Computed values

1. α-quartz SiO2 [P3221], Al on Si's site next to S on O's site, charge +2, spin 1/2, about C1 symmetry, nucleus: O with 1 S at 1.58 Å and 1 Si at 1.74 Å, 1.58 Å from the atom with the most spin: r²SCAN on HSE06 geometries (remark: in a test radical the isotropic part was over 25% off the all-electron value) ¹⁷O Fermi contact term -29.9 MHz, ¹⁷O dipolar hyperfine coupling T (A∥ = a_iso + 2T) -29.8 MHz
2. amorphous-phase Ga2O3, O vacancy holding two H (charge +2): r2SCAN (remark: not checked against measurements; a learned potential made the glass; without the cell's charged background, about 0.2 eV higher per unit of positive charge; with the core hole its sign may differ) mean of 8 per-site averages of the initial-state O 1s XPS binding energy shift for non-hydroxyl oxygen within 4 Å of the defect, with respect to the same atoms in its absence 0.22 eV, initial-state O 1s core-level shift (CLS) in binding energy, averaged over non-OH O within a 4 Å radius of the defect versus the same atoms in the pristine host, lowest among 8 defect sites 0.14 eV, initial-state O 1s core-electron binding energy shift (ΔCEBE) from the same atoms in the defect-free host, averaged over non-hydroxyl O within 4 Å of the defect, maximum of 8 sites sampled 0.28 eV
3. Mo at the Σ7 (321)[-111] symmetric tilt grain boundary in fcc Ir, one solute atom per 0.83 nm²: PBEsol (remark: the same calculation in r2SCAN missed its lab check) ΔE_seg for the most stable segregation site, bulk Ir substitutional reference (negative = attractive) -0.01 eV
4. substitutional Ta at the W site in a freestanding 2H-WSe2 monolayer under a compressive biaxial strain of 2%: r²SCAN+rVV10 (remark: depends on the cell's size; a lower bound, as the guest's own compounds aren't counted; not checked against measurements) energy of formation when neutral, tungsten-rich, taking tantalum from its bcc crystal -0.62 eV, energy of formation when neutral, selenium-rich, taking tantalum from its bcc crystal -2.20 eV
5. a-InGaZnO4 surface at a coverage of 6.9 OH/nm², band of the Ga-O stretch of OH bonded to Ga (the higher in wavenumber of 2 such; one mode per cell) at the reacting site after the step O-ZrCl3* + H2O → O-ZrCl2(OH)* + HCl (earlier: ZrCl4 binds at O-H and loses Cl as HCl), 1.2 nm² cell: rev-vdW-DF2 (remark: such values missed their lab check in r2SCAN+rVV10; one small patch, and a learned potential made the glass; other bonds also changed, which the equation doesn't show; the product may have lower forms) vibrational frequency in the harmonic approximation 645 cm-1
6. ZnSe (zinc selenide), Cu-for-Zn substitution, net spin 1 μB at charge 0 and 0 μB at charge -1: r2SCAN (remark: such energies were too low in their lab check) vertical emission energy for radiative electron capture at charge state 0 1.24 eV, vertical photoionization energy for electron emission from charge state -1 1.51 eV, vertical transition energy for radiative hole capture, initial charge state -1 0.36 eV, vertical photoionization energy for hole emission from charge state 0 0.64 eV
7. gaseous GeH3(NHMe), name: (methylamino)germane: binary-encounter-Bethe (BEB) theory on G0W0 levels//ωB97X-D3(BJ) (remark: not checked against measurements) kiz (Maxwellian, Te = 2 eV) 2.8e-16 m³/s, kiz (Maxwellian, Te = 3 eV) 2.2e-15 m³/s, kiz (Maxwellian, Te = 5 eV) 1.5e-14 m³/s, kiz (Maxwellian, Te = 10 eV) 7.5e-14 m³/s
8. second transition state of Ge-O bond rupture in the wet etching of GeO2 by aqueous HF2⁻ (cluster model Ge(OH)3-OGe(OH)3), 6 further explicit waters, etchant at 1 mol/L, associative path; at this point: H transfer: ωB97M-V/SMD//B3LYP-D4 WBI(Ge–O_leaving) 0.45, IAO partial charge of the central Ge 1.76 e, IAO charge q(O) of the leaving atom -0.85 e
9. clean (001) facet of m-HfO2, etch step COF2(g) → COF (on 1 Hf and 1 O) + F (on 2 Hf), with the surface's Hf-O formed, and Hf-O parted (COF2 breaking its C-F bond), 1.06 nm² cell: HSE06-D3(BJ)//r²SCAN+rVV10 (remark: not checked against measurements; the surface is metastable, as it has a lower form) energy of adsorption before the reaction step (negative if bound) -0.77 eV, reaction energy with the separated reactants as the zero of energy -3.52 eV
10. nickel impurity in the Σ = 5 (001) twist grain boundary of bcc molybdenum, 1.01 solute atoms per nm²: r2SCAN (remark: this method missed its lab check) segregation energy at the most favorable segregation site, referenced to the lowest-energy bulk Mo site (negative means segregation is favorable) -1.27 eV
11. 4H-SiC(0001) surface with 1 ML OH (one per outermost Si atom), ordered monolayer of the aminosilane C16H21NSi (O-H* + R-SiMe2(NMe2) → O-SiMe2R* + HNMe2, R = biphenyl-4-yl): r²SCAN+rVV10 on rev-vdW-DF2 geometries (remark: not checked against measurements; on the hexagonally stacked one of this polytype's two terraces; a small difference, which magnifies errors) differential reaction energy per molecule from 2.44 to 3.05 molecules/nm² (negative = favorable) -0.3 eV
12. a parallel bilayer of MgBr2 on ZrSe2 sliding from AbC AbC to AbC BcA stacking, sites lettered from the bottom, anions in capitals, strained to a common lattice: rev-vdW-DF2 (remark: not checked against measurements) lattice parameter 3.792 Å, change in the electrostatic potential jump, upper minus lower vacuum -59.5 mV, switchable 2D polarisation (half the magnitude of the change in vertical dipole per unit area) 0.264 pC/m
13. surface reaction CH3NC(CH2)N_ads → CH2CN_ads + CH3N_ads on NiAl(100), Al termination: harmonic transition-state theory on rev-vdW-DF2 (remark: this method missed its lab check on barriers) log10 of the forward rate constant in s⁻¹ at 200 °C 1.3, log10 of the forward rate constant in s⁻¹ at 300 °C 3.5, log10 of the forward rate constant in s⁻¹ at 400 °C 5.0, log10 of the reverse rate constant in s⁻¹ at 300 °C, per site at unit coverages 4.8
14. monoclinic zirconia, complex formed by a N-for-O substitution and a Mg-for-Zr substitution, charge 0, spin 1/2, on the O site with 3 Zr at a mean 2.09 Å, about C1 symmetry, nucleus: N with 1 O at 1.37 Å, 2 Zr at 2.24 to 2.26 Å and 1 Mg at 2.39 Å, part of the defect and with the most spin: DD-PBE0 on HSE06 geometries isotropic part of the nitrogen-14 hyperfine tensor 27.1 MHz, dipolar hyperfine coupling T of ¹⁴N (A∥ = A_iso + 2T) 35.8 MHz, ¹⁴N nuclear quadrupole coupling constant -6.45 MHz, Voronoi spin population of the atom 0.697 electrons
15. clean Si(001)-(2×1) with a top layer of As, neutral Al atom on Si's site, 2.36 nm² cell: HSE06-D3(BJ)//r²SCAN+rVV10 (remark: r2SCAN+rVV10 missed its lab check; includes a rearrangement of the surface; its electronic state is in doubt) layer-9-to-layer-3 segregation energy, beneath-dimer-row position, negative values favour segregation 0.10 eV
16. H-passivated Si(110) (initially one H per top-layer Si) with HF added at a coverage of 4.8 nm⁻², recoil ejection of H from the surface, kick along the outward normal to the H atom, which has 1 H-Si bond to the surface and lies 0.05 Å below the highest atom, 1.25 nm² cell at 0 K: r2SCAN (remark: Bader's method divides the host's own bonds unreliably) pre-recoil average Bader net charge of the silicon atoms bonded to it 1.91 e
17. Mo–O bond cleavage in MoO2(OH)-OMoO2OH (a cluster model of MoO3) by H2SO4 in aqueous solution, 3 further explicit waters, etchant at 1 mol/L, its parts already together, a path on which the metal first binds the new group: ωB97M-V/SMD//B3LYP-D4 (remark: this method missed its lab check; includes the metal's uptake of water; the metal may hold too few waters; forms with a further bridge, which can be much lower, were left out) ΔE_elec of the reactant complex vs. separated reactants -87.9 kJ mol⁻¹, electronic energy of the first saddle point (Mo–O bond formation) measured from the separated reactants -74.1 kJ mol⁻¹, electronic energy change from the separated reactants to the first intermediate (metal bearing a new group other than water, bond still intact) -100.5 kJ mol⁻¹, second-step (H transfer) transition-state electronic energy relative to the reactants at infinite separation -62.4 kJ mol⁻¹, electronic energy of IM2 (uncleaved, with a new non-water group attached to the metal) relative to the sum of the isolated reactant energies -57.0 kJ mol⁻¹, E_elec(TS3, Mo–O cleavage) − ΣE_elec(isolated reactants) -57.6 kJ mol⁻¹
18. a-In–Ga–Zn–O with cation ratio In:Ga:Zn = 3:1:1, O atom (bonded to 1 In, 2 Ga and 1 Zn; to 1 In, 1 Ga and 1 Zn without the defect; 3.71 Å from the defect) at interstitial H (charge -1; as a hydroxyl; nearest metals Ga at 2.4 Å, In at 2.5 Å, In at 2.6 Å, Ga at 2.9 Å and In at 3.1 Å): LAK on r²SCAN geometries (remark: such values missed their lab check; a learned potential made the glass; it may ionize in a larger cell; metals trap two of the electrons, and in HSE06 such forms are almost never as stable as charge +1; includes a lasting rearrangement of the glass) ¹⁷O quadrupole coupling constant (C_Q) 2.60 MHz
19. Rh(100) with adsorbed CH3C(O)O: rev-vdW-DF2 net charge of the adsorbed species by Bader analysis -0.50 e, work-function difference between the surface with and without the adsorbate, one adsorbate per 1.16 nm² -0.53 eV, highest harmonic vibrational frequency of the adsorbate 3071 cm-1
20. N_O-H complex near the a-SiO2/a-InGaZnO4 interface, 3.0 Å into the amorphous InGaZnO4 from interface 1: r2SCAN (remark: one site in one model; one charge is only metastable; the glass itself may hold the carrier; the passivant doesn't stay bonded at the defect; includes a wider rearrangement of the stack; an unsure charge correction; the same calculation in HSE06 missed its lab check) trap energy ET − EV for the +6/+5 transition, with respect to the a-InGaZnO4 valence band 1.70 eV
21. amorphous In-Ga oxide (In:Ga = 2:1), O atom (bonded to 2 In and 1 Ga; 2.50 Å from the defect) at an O vacancy holding one H (charge -1; as H on metal; the missing O was bonded to 2 In and 1 Ga; nearest metals Ga at 1.9 Å, In at 2.1 Å, In at 2.3 Å, In at 3.2 Å and Ga at 3.3 Å): r2SCAN (remark: not checked against measurements; a learned potential made the glass; metals trap two of the electrons, and in HSE06 such forms are almost never as stable as charge +1; without the cell's charged background, about 0.2 eV higher per unit of positive charge; with the core hole its sign may differ) initial-state O 1s core-level binding energy shift relative to the O average in the defect-free film -0.27 eV, change in the atom's initial-state O 1s binding energy on introducing the defect -0.36 eV
22. a single Pd adatom on Ru(10-10): RPBE (remark: the same calculation in r2SCAN+rVV10 missed its lab check on barriers; the program warned about an electronic state; the slab's magnetism may be an artefact) adatom migration barrier for hopping in the most favorable direction 0.298 eV, second-lowest directional hopping barrier for surface diffusion 0.975 eV
23. β-phase Ga2O3 (C2/m) at a doping level of 1.6×10²¹ cm⁻³ (Se substituting for 4.17% of the Ga atoms), periodic array of neutral dopants, site beside 4 O, at the undoped r2SCAN lattice, site symmetry m, no spin-orbit coupling: LAK on r²SCAN geometries (remark: not checked against measurements; another form is close in energy, and other methods may prefer it) calculated mean position of the second-lowest minority-spin-channel impurity band within the gap with respect to the valence-band top 3.38 eV, calculated lowest energy of the second-lowest minority-spin intragap impurity band above the VB edge 3.34 eV, calculated second-lowest minority-spin in-gap impurity band, top above E_VBM 3.41 eV, occupancy of the second-lowest minority-spin band of impurity states in the forbidden gap 0.0 %, selenium fraction of the 2nd-lowest minority-spin impurity band in the gap 55 %, weight of the second-lowest minority-spin in-gap impurity band on the atoms neighboring Se 32 %
24. wurtzite GaN with 8.33% Mg and 8.33% Hf on the cation sublattice, (0001) film at 0% biaxial strain, one quasi-random Ga40Mg4Hf4N48 cell, uniform polarization reversal through the layered hexagonal structure: HSE06 on r²SCAN+rVV10 geometries (remark: not checked against measurements) transition-state energy for polarization switching, relative to the initial polar state 443.1 meV per formula unit
25. the aqueous cleavage of the Zr-O bond of Zr(OSiH3)2(OH)-OSiH3 (a cluster model of a silicate of Zr) by HCl, 3 further explicit waters, etchant at 1 mol/L, its parts already together, a path on which the metal first binds the new group: B3LYP-D4/C-PCM (remark: this method missed its lab check; B3LYP-D4 and ωB97M-V disagree, so the saddle may be misplaced; the metal has fewer neighbors than in many solids, so may react far more easily than its film; the metal may hold too few waters; ωB97M-V's barriers on metals are below measured ones; forms with a further bridge, which can be much lower, were left out) Gibbs free energy increase at 25 °C between the two points that define the ωB97M-V barrier 85.2 kJ mol⁻¹
26. the aqueous cleavage of the Ta-O bond of TaO(OH)2-OTaO(OH)2 (a cluster model of Ta2O5) by H2O2 (keeping its O-O bond), 3 further explicit waters, etchant at 1 mol/L, a path on which the metal first binds the new group: ωB97M-V/C-PCM//B3LYP-D4 (remark: this method missed its lab check; includes the metal's uptake of water; the metal may hold too few waters; forms with a further bridge, which can be much lower, were left out) ΔG for forming the first intermediate, with the bond unbroken and a new non-water ligand on the metal, from the separate reactants at 25 °C -144.1 kJ mol⁻¹, free energy of intermediate 2, with the bond unbroken and a new non-aqua ligand on the metal centre, relative to the isolated reactants at 25 °C -144.1 kJ mol⁻¹, G(TS3, 2 H transfers) − ΣG(isolated reactants) at 25 °C -77.0 kJ mol⁻¹
27. AlN (aluminum nitride), complex formed by a Be-for-Al substitution and a B-for-Al substitution, charge 0, C1 symmetry, local vibrational mode: the only one, in a phonon gap: r2SCAN mode kinetic energy fraction on the defect B 0.16, fraction of the mode's kinetic energy on one N atom 1.66 Å from the defect B atom 0.15, fraction of the mode's kinetic energy on one N atom 1.65 Å from the defect B atom 0.08, fraction of the mode's kinetic energy on one N atom 1.60 Å from the defect B atom 0.04, fraction of the mode's kinetic energy on one N atom 1.68 Å from the defect B atom 0.03, fraction of the mode's kinetic energy on one N atom 1.70 Å from the defect Be atom 0.02
28. clean rutile TiO2(110) slab, ordered monolayer of the thiol C10H5F17S (R-SH → RS* + H*, R = 1H,1H,2H,2H-perfluorodecyl, H* on a surface anion), 2.09 molecules per nm², 2 per cell: BEEF-vdW on rev-vdW-DF2 geometries (remark: this kind of calculation missed its lab check; sensitive to the slab's thickness; such changes were mostly too negative) work function shift ΔΦ on coating (vacuum-level step, excluding band bending) -0.02 eV
29. the aqueous reaction H2O2 + Si(OH)2(NHSiH3)(CH2SiH3) → SiH3(NH2) + Si(OH)2(OOH)(CH2SiH3), undissociated molecules at 1 mol/L in pure water, no explicit solvent: ωB97M-V/C-PCM//B3LYP-D4 (remark: checked against only a few measurements) reaction Gibbs energy ΔrG at 25 °C -20.3 kJ mol⁻¹
30. cyclo[CH2CH2CH2CH2CH2CH2] adsorbed on Si-terminated C49-TiSi2(021) (axes a < c < b): optB88-vdW//rev-vdW-DF2 (remark: the same calculation in rev-vdW-DF2 missed its lab check on binding energies) free energy of adsorption with harmonic vibrational contributions at 200 °C and 10 Pa 0.59 eV, free energy of adsorption with harmonic vibrational contributions at 300 °C and 10 Pa 0.81 eV, free energy of adsorption with harmonic vibrational contributions at 400 °C and 10 Pa 1.02 eV
31. chlorine-passivated Si0.5Ge0.5(100)-2×1 surface (one Cl on each dimer atom), C atom (bonded to H, N and C; one of 2 alike) of intact adsorbed pyridine, coverage 0.82 per nm²: r²SCAN on r²SCAN+rVV10 geometries (remark: one random arrangement of the alloy; a bond of the surface opens) Bader atomic charge q(C) in the electronic ground state 0.50 e
32. HfZrO4 (HZO) [Pc], complex formed by an Y-for-Hf substitution and a F-for-O substitution, polar orthorhombic phase, Hf and Zr in alternate (001) planes, charge +1, spin 1/2, on the O site with 2 Hf and 1 Zr at a mean 2.11 Å, about C1 symmetry, nucleus: O with 2 Zr at 2.09 to 2.16 Å and 1 Hf at 2.16 Å, 2.73 Å from the atom with the most spin: HSE06 (remark: a lower, rearranged state exists) ¹⁷O Fermi contact term -6.46 MHz, ¹⁷O dipolar hyperfine coupling T (A∥ = a_iso + 2T) -6.44 MHz, e²qQ/h for ¹⁷O 0.79 MHz, ηQ 0.67, Voronoi spin population of the atom 0.036 electrons, Ns↑ − Ns↓ in the atom's PAW sphere 0.001 electrons